Calculations on a Pca2_1 HfO₂ (111) slab in vacuum (2 cation layers) (polar axis: c, adsorbed H₂O: 4 per face, cell area: 45 Å²) with r2SCAN on r2SCAN+rVV10 geometries (remark: not checked against measurements; some molecules are loosely bound and turn easily; sensitive to the arrangement of H) yield a vacuum level step across the film (positive-polarization side minus negative-polarization side) of -0.39 eV.